Cu2VTeS3 (Cm), +0.75% biaxial strain in the (001) plane
functional: vdW-DF-cx
near-Fermi-level density of states (DOS, window half-width ≈ 0.2 eV): 0.550 states/eV per atom
strain energy: 0.497 meV atom⁻¹
⟨σ∥⟩ (tension positive): 0.545 GPa